Q: What does detailed balance with unit sticking on optB88-vdW//rev-vdW-DF2 give for MoOCl adsorbed on the Si-terminated (10-11) surface of hexagonal MoSi2 (remark: the same calculation in rev-vdW-DF2 missed its lab check on binding energies)?
A: The desorption rate constant at 200 °C, log10(k/s⁻¹) is -37.6, the desorption rate constant at 300 °C, log10(k/s⁻¹) is -27.7 and the desorption rate constant at 400 °C, log10(k/s⁻¹) is -20.8.

Task: estimate the detailed balance with unit sticking on r²SCAN+rVV10//rev-vdW-DF2 result for the Al(CH3)I2/Mo(111) adsorption system (remark: the same calculation in rev-vdW-DF2 missed its lab check on binding energies).
Answer: desorption rate constant at 200 °C, log10(k/s⁻¹) -29.3, desorption rate constant at 300 °C, log10(k/s⁻¹) -21.0 and desorption rate constant at 400 °C, log10(k/s⁻¹) -15.3

Q: What does detailed balance with unit sticking on r²SCAN+rVV10//rev-vdW-DF2 give for the CH3CH(CH3)CH2CH(CH3)CH3/Ru(10-11) adsorption system (remark: the same calculation in rev-vdW-DF2 missed its lab check on binding energies)?
A: The desorption rate constant at 200 °C, log10(k/s⁻¹) is 5.6, the desorption rate constant at 300 °C, log10(k/s⁻¹) is 7.5 and the desorption rate constant at 400 °C, log10(k/s⁻¹) is 8.9.